DFT results

[PBEsol] PtPd9Bi2 (P4/mmm): density of states within about 0.4 eV of the Fermi energy = 0.991 states/eV per atom